First-principles data

## Hf2CdC (#160)
DFT (r2SCAN) results
heat of formation: -0.64 eV atom⁻¹

## K2PtS2 (#36)
DFT (LDA) results
remark: doubtful: it includes the strain energy of another functional's geometry
heat of formation: -1.04 eV atom⁻¹